Calculated properties

We ran r2SCAN+U on the (100) surface plane of cubic Cs3Co(NO2)6 (cesium cobaltinitrite) in Fm-3, cubic (half a layer of Cs termination above 2 O) and found that its surface energy per unit area is 0.22 J/m².
We ran r2SCAN with HSE06 band edges on Rh on Si's site in Si2ON2 in Cmc21 (in the growth that favours it most) and found that its energy of formation for net charge +1 with the electron chemical potential at the VBM is 5.07 eV, its energy of formation for net charge 0 with the electron chemical potential at the VBM is 6.68 eV, its energy of formation for net charge -1 with the electron chemical potential at the VBM is 9.64 eV, its energy of formation for net charge -2 with the electron chemical potential at the VBM is 14.11 eV and its energy of formation for net charge -3 with the electron chemical potential at the VBM is 19.23 eV.
When the (10-10) hexagonal Mg2La surface in P63/mmc, hexagonal (La2Mg termination above 2 Mg) is calculated with r²SCAN, the isotropic surface stress f (tensile positive) is 0.4 N/m.
We ran r²SCAN on the (10-11) rhombohedral ZnCo4Si3 surface in R3, rhombohedral (CoSi termination above CoSi and Co and, on the other side, CoZn termination above Si) and found that its mean E_surf is 2.02 J/m² and its mean direction-averaged surface stress (tensile positive) is 2.1 N/m.
When Li_{i} in α-silicon nitride in P31c, trigonal (in the growth that favours it most) is calculated with r2SCAN with HSE06 band edges (remark: further charges may be stable), the energy of formation for net charge +1 with the electron chemical potential at the VBM is -2.34 eV.
We ran r2SCAN with HSE06 band edges on a vanadium-for-Al substitution in wurtzite aluminum arsenide in P63mc, hexagonal (in the growth that favours it most) and found that its energy of formation for net charge +2 with the electron chemical potential at the VBM is 1.58 eV, its energy of formation for net charge +1 with the electron chemical potential at the VBM is 1.24 eV, its energy of formation for net charge 0 with the electron chemical potential at the VBM is 1.29 eV, its energy of formation for net charge -1 with the electron chemical potential at the VBM is 3.00 eV and its energy of formation for net charge -2 with the electron chemical potential at the VBM is 5.70 eV.
When the (110) surface of CaCu4In in F-43m (ending in 2 Cu over CaCu2In) is calculated with r²SCAN, the work function Φ is 4.21 eV.
When S on O's site next to a vacancy of Ga in β-Ga2O3 in C2/m is calculated with HSE (remark: S_O–v_Ga(+3) can rearrange into a lower defect; S_O–v_Ga can rearrange into a lower defect; the host may rearrange around v_Ga(-2); v_Ga can rearrange into a lower defect), the complex binding energy (energy released on pairing) for Fermi level in the middle of the gap is 4.67 eV.